First-principles data

With r2SCAN+U, we obtain for Fr2CeAgCl6 (Fm-3m) an energy above hull of 0.0 meV/atom and a density of 4.56 g/cm³.

With DFT (r2SCAN), we obtain for PtRhRu4 (C2/m) a states at the Fermi level of 0.92 per eV per atom.

Calculations on InTaZr2 (P4/mmm) with DFT (r2SCAN) yield an absorption of a small sphere in water (400 to 700 nm) of 11 μm²/μm³ and an absorption of a small sphere in water (700 to 1350 nm) of 6.2 μm²/μm³.

With DFT (r2SCAN), we obtain for CaHfRh2 (P4/mmm) an interband ε2 (3 eV) of 7.8 and an interband ε2 (5 eV) of 11.